- Ga6AlP6As (R3m): SevenNet-0+D3(BJ) (machine-learned potential) volume 20.5 Å³ per atom
- Ti2Si2O7 (C2/m), +1.5% uniaxial strain along [010]: r2SCAN meta-GGA (remark: doubtful: it relaxed to a cell whose proportions differ from the given one's by over 8%) volume 11.1 Å³ per atom